{"formula": "Mg5Y", "sg": "Cmmm", "case": "+1.2% shear strain between [001] and [100]", "xc": "HSE06 hybrid DFT", "remark": "without LO-TO splitting", "highest Γ-point phonon frequency [cm⁻¹]": 236}